AgAlCs2F6 (Fm-3m, #225)
functional: r2SCAN
energy of the self-trapped hole level above the valence band maximum: 3.93 eV
self-trapping energy for holes: 1.84 eV